Simulation summary

At the PBE+U level, orthorhombic KLi2CrO3 in Pnma, No. 62 shows a V/N of 12.7 A^3/atom.
At the PET-OMAD-S (machine-learned potential) level, orthorhombic YSc2In2N5 in Amm2, No. 38 shows a formation energy from the elements of -1.08 eV atom⁻¹.
According to MS2, tetragonal ordered Cd0.5Zn0.5Te in P-4m2, No. 115 has a me* of 0.09 m_0.
According to LDA, trigonal HfMoCO in P3m1, No. 156 has a density of states within about 0.2 eV of the Fermi energy of 0.390 states/eV per atom and a mean carrier speed at the Fermi energy of 2.483 10⁵ m/s.
At the PET-OMat-S (machine-learned potential) level, tetragonal Hf2WC3 in I4/mmm, No. 139 shows a lowest zone-centre optic mode frequency (negative when imaginary) of 104.6 cm^-1.
At the PBE level, In2GaV2Sb5 in Imm2 shows a volumetric mass density of 5.167 g/cm3, an average nearest-neighbor distance ⟨dNN⟩ of 2.717 Å, a unit cell dimension a of 4.540 Å, a lattice constant b of 22.62 Å, a unit-cell parameter c of 6.321 Å and an average nearest-neighbor distance at the 4-coordinate V site of 2.683 Å.
At the r²SCAN level, monoclinic In3NP2 in Pm, No. 6 (-2.4% (001) biaxial strain) shows an out-of-plane strain ε⊥ for the (001) orientation of 1.456 %.
At the PBEsol level, tetragonal ordered CsCl0.2Br0.8 in I4/m, No. 87 (sheared by +3% between the [100] and [001] axes) shows a computed bandgap energy of 4.38 eV.
According to LDA, YSc3InN5 in Cm (+1.2% uniaxial strain along [010]) has a computed direct band gap of 1.217 eV.
At the TPSS level, 3C-SiC in F-43m (remark: doubtful: it includes the strain energy of another functional's geometry) shows a ΔE (vs. P3m1 phase) of -588.4 meV per atom.
At the PBEsol level, cubic RbFe2O6 in Fd-3m, No. 227 shows a density of states within about 0.4 eV of the Fermi energy of 0.455 states/eV per atom, a spin polarisation near the Fermi level of -23.08 % and a largest atomic spin magnetic moment of 2.067 μ_B.
At the PBEsol level, Rh2O3(II)-type gallia (-1.2% (001) biaxial strain) shows a first-shell Ga bond distance (max.) of 2.105 Å and an out-of-plane strain ε⊥ for the (001) orientation of 0.946 %.
At the r²SCAN level, cubic LiCaSn2 in F-43m, No. 216 shows a density of states within about 0.2 eV of the Fermi energy of 0.436 states/eV per atom and a mean carrier speed at the Fermi energy of 5.971 10⁵ m/s.
According to vdW-DF-cx, rhombohedral bismuth monotelluride in R-3m, No. 166 has a computed bandgap energy of 0.00 eV.
At the PET-OMat-S (machine-learned potential) level, InPd2BiSb2 in R3m shows a lowest zone-centre optic mode frequency (negative when imaginary) of 40.37 cm^-1.
According to PBE, hexagonal Ba3Fe3In2 in P63/mmc, No. 194 has a V/N of 29.0 A^3/atom.
At the PBE level, cubic Pb2MgIrO6 in Fm-3m, No. 225 shows a density of states within about 0.2 eV of the Fermi energy of 0.599 states/eV per atom.
According to PBE+D3(BJ), hexagonal ordered GaSe0.5S0.5 in P-6m2, No. 187 has a lowest zone-centre optic mode frequency (negative when imaginary) of 22.70 cm^-1.
At the PBEsol+SOC level, a sheet of HfTaSe4 (isotropic in-plane strain of -3%) shows a density of states within about 0.2 eV of the Fermi energy of 0.384 states/eV per atom.
According to PET-OMat-S (machine-learned potential), In4PAs3 in Amm2 has a lowest zone-centre optic mode frequency (negative when imaginary) of 42.72 cm^-1.
According to LDA, rhombohedral scandium sesquiselenide in R-3m, No. 166 (remark: without LO-TO splitting) has a top zone-centre optical mode of 299 cm^-1.
According to PBEsol, tetragonal Al3As2Sb in I-4m2, No. 119 has a single-crystal elastic constant C13 of 49.11 GPa, a single-crystal elastic constant C33 of 95.03 GPa, a single-crystal elastic constant C44 of 44.58 GPa, a VRH Poisson's ratio of 0.272, a Vickers hardness (empirical model) of 5.275 GPa and a longitudinal sound velocity vl (polycrystalline) of 5.340 km/s.
At the GW (G0W0 from PBE) level, orthorhombic HfZrO3Te in Pmm2, No. 25 shows a computed direct band gap of 1.979 eV.
According to MACE-MPA-0 (machine-learned potential), orthorhombic Ni3Zn3In2 in Pmm2, No. 25 has a Voigt–Reuss–Hill shear modulus of 31.39 GPa and a Hill Young's modulus EH of 85.05 GPa.
According to r²SCAN+D3(BJ)-ATM, trigonal platinum(IV) sulfide in P-3m1, No. 164 (-0.8% (0001) biaxial strain) (remark: doubtful: it relaxed to a cell whose proportions differ from the given one's by over 8%) has a lowest zone-centre optic mode frequency (negative when imaginary) of 306.2 cm^-1.
According to LDA, rhombohedral Co4NiSi10 in R-3m, No. 166 (-4.5% (10-10) biaxial strain) has a density of states within about 0.4 eV of the Fermi energy of 0.290 states/eV per atom.
At the PBEsol level, cubic perovskite rubidium lead triiodide shows a unit cell dimension a of 6.252 Å, a volumetric mass density of 4.575 g/cm3 and an average nearest-neighbor distance ⟨dNN⟩ of 3.385 Å.
According to SevenNet-l3i5 (machine-learned potential), Ga3B3N5P in P3m1 (remark: doubtful: it includes the strain energy of another functional's geometry) has a formation energy from the elements of -0.36 eV atom⁻¹.
At the rev-vdW-DF2 level, monoclinic Ge6SSe2Te3 in C2/m, No. 12 (remark: doubtful: it includes the strain energy of another functional's geometry) shows a formation energy from the elements of -0.19 eV atom⁻¹.
According to MACE-MPA-0 (machine-learned potential), La2CoTiS6 in P4/mmm has a lowest zone-centre optic mode frequency (negative when imaginary) of -160.3 cm^-1.
At the PBE level, orthorhombic NaY2CuS4 in Cmcm, No. 63 shows a computed direct band gap of 0.999 eV.
At the PBE+D3(BJ) level, 2H-tungsten(IV) selenide in P63/mmc, No. 194 ((0001) plane strained biaxially by -3%, remaining dimensions unchanged) shows a strain energy Es of 28.89 meV per atom and a mean biaxial stress (tension positive) of -8.202 GPa.